| Formula | Space group | Functional | Lowest q = 0 optical phonon frequency ν_opt (minus sign if imaginary) [cm^-1] |
|---|---|---|---|
| LiZrPtGa | F-43m, #216 | PET-OMAD-S+D3(BJ) (machine-learned potential) | 165.6 |
| DyAu2Al2 | P4/nmm, #129 | PET-OMat-S (machine-learned potential) | 46.29 |
| K2MnI5 | I4mm, #107 | PBEsol | 13.28 |
| ordered Ga0.25Al0.75P0.5Sb0.5 | Cm, #8 | SevenNet-l3i5+D3(BJ) (machine-learned potential) | 63.08 |
| Al2Si2P3Br3 | P31m | PET-OMAD-S+D3(BJ) (machine-learned potential) | 81.81 |
| ZnSiSb2 | I-42d, #122 | PET-OMAD-S (machine-learned potential) | 60.73 |
| InAl2NAs2 | P3m1 | PBEsol | 52.23 |
| HfTa3C2As2 | P3m1 | PET-OMat-S (machine-learned potential) | 78.36 |
| ordered Mg0.4Cd0.6S0.2Se0.8 | R3m, #160 | PBEsol | 24.76 |
| SrCuAs | P-6m2, #187 | PBEsol | 117.0 |
| NiAg8 | I4/mmm | PBEsol | 89.47 |
| Zr4SnC2Sb | P-6m2 | PET-OMat-S (machine-learned potential) | 68.88 |